{"compound": "gaseous NiHBr⁺", "system": "doublet, rearranged, cation of: bromohydridonickel", "method": "ωB97X-D3(BJ)", "vibrational wavenumber in the harmonic approximation (mode 1 out of 3, lowest first) [1/cm]": 192, "vibrational wavenumber in the harmonic approximation (mode 2 out of 3, lowest first) [1/cm]": 510, "vibrational wavenumber in the harmonic approximation (mode 3 out of 3, lowest first) [1/cm]": 2627}
{"compound": "amorphous SiO2 with 4.1 OH per nm²", "system": "band of the Si-O stretch of OH bonded to Si (mixed with the motion of the slab's own bonds; one mode per cell) at the reacting site after the step O-H* + (O)2HfCl2* → (O)3HfCl* + HCl (earlier: HfCl4 binds at O-H and loses Cl as HCl, then the grafted group loses Cl as HCl to another O-H), 1.5 nm² cell", "method": "rev-vdW-DF2", "remark": "such values missed their lab check in r2SCAN+rVV10; one small patch, and a learned potential made the glass; the product may have lower forms", "harm. freq. [1/cm]": 924}
{"compound": "clean (2 × 1) Si(001) surface", "system": "band of the symmetric Si-H stretch of SiH2 bonded to C and Si (one mode per cell) at the reacting site after the step Si2H6(g) → Si2H5* + H* (at the two atoms of one dimer (bare Si and bare C)), 2.4 nm² supercell", "method": "DFT-PBEsol", "remark": "the product may have lower forms", "harm. freq. [1/cm]": 2098}
{"compound": "gaseous InO(OH)⁻", "system": "doublet, anion of: hydroxooxoindium", "method": "ωB97X-D3(BJ)", "vibrational wavenumber in the harmonic approximation (mode 1 out of 6, lowest first) [1/cm]": 110, "vibrational wavenumber in the harmonic approximation (mode 2 out of 6, lowest first) [1/cm]": 307, "vibrational wavenumber in the harmonic approximation (mode 3 out of 6, lowest first) [1/cm]": 447, "vibrational wavenumber in the harmonic approximation (mode 4 out of 6, lowest first) [1/cm]": 489, "vibrational wavenumber in the harmonic approximation (mode 5 out of 6, lowest first) [1/cm]": 687, "vibrational wavenumber in the harmonic approximation (mode 6 out of 6, lowest first) [1/cm]": 3854}